Compound & System & Theory & Remark & Result \\
\hline
clean Ge(001)-2×1 & reaction S (adatom) + Ge (top layer) → S (top layer) + Ge (adatom) (an adatom's exchange into the top layer), 2.56 nm² cell & transition-state theory on r2SCAN+rVV10 & not checked against measurements & log10 of the rate constant of crossing the barrier in s⁻¹ (300 °C) 3.1; log10 of the rate constant of crossing the barrier in s⁻¹ (400 °C) 4.7; log10 of the rate constant of crossing the barrier in s⁻¹ (500 °C) 5.8 \\
amorphous Ga2O3 & O atom (bonded to 3 Ga at 1.83 to 1.91 Å) (the 4th highest in coupling of 5 such), defect-free, quenched sample 5 & r2SCAN with semicore states & such values missed their lab check; a learned potential made the glass & quadrupole coupling C_Q of ¹⁷O 5.73 MHz \\
hydroxylated wurtzite ZnO(0001), with 5.6 bridging OH per nm² & C atom (in C4H10Al; bonded to 2 H, C and Al; C-C 1.54 Å, C-Al 1.97 Å) of reacted AlEt3 (split into C4H10Al (on O) and C2H5 (on Zn)), coverage 0.92 per nm² & HSE06 ΔSCF on r2SCAN+rVV10 geometries & not checked against measurements; the slab has an unscreened polarization field; other products may be lower & core-level C 1s binding-energy shift (relative to C bonded to 2 H, C and Al in gaseous AlEt3) -2.70 eV \\
clean (001)-oriented monoclinic HfO2 surface & surface Hf atom (bonded to 5 O, and to Cl of the adsorbate; 0.9 Å below the adsorbate-free surface's top heavy atom) beside intact adsorbed Si2Cl6, coverage 0.95 per nm² & HSE06 ΔSCF on r2SCAN+rVV10 geometries & its lab check passed, but had no case like this; the surface is metastable, as it has a lower form; its calibration, in a metal, may not carry over; at best metastable, as a reacted form is lower; less sure for a transition metal in a compound & core-level Hf 4f7/2 binding energy (from the vacuum level of the adsorbate-free surface, calibrated to one measured line) 22.28 eV \\
[Fe(C8H4O4)(H2O)4]+ in aqueous media & octahedral, sextet, ligand bound by 2 carboxyl O; ligand, in any protonation state: phthalate & B3LYP-D4/C-PCM with no outer waters & - & O-H bond length of the most positive H 0.973 Å; zero-point energy 540.4 kJ/mol; coordination number of Fe 6 \\
clean (-111)-oriented monoclinic ZrO2 surface & C atom (bonded to 2 H, N and C, and to Zr of the surface) of intact adsorbed Zr(NEtMe)4, coverage 0.75 per nm² & PBEsol ΔSCF on r2SCAN+rVV10 geometries & not checked against measurements & core-level C 1s binding-energy shift (relative to C bonded to 2 H, N and C in gaseous Zr(NEtMe)4) -0.11 eV \\
bare Al(111) & band of the antisymmetric Mo-F stretch of F bonded to Al and Mo (mixed with the motion of the slab's own bonds; 2 modes per cell) at the reacting site after the step MoF6 → MoF5* + F*, 1.1 nm² cell & PBEsol & such values missed their lab check in r2SCAN+rVV10; the product may have lower forms; less sure, as it couples to atoms that were held & harmonic wavenumber (intensity-weighted mean) 345 cm-1 \\
Ar at the Σ13 symmetric tilt grain boundary of fcc Cu with boundary plane (320) and tilt axis [001] & substituting for Cu 1.1 Å from the boundary plane, one solute atom per 0.69 nm² & r2SCAN & this method missed its lab check & segregation energy from a substitutional site in bulk Cu (negative if bound) -1.37 eV \\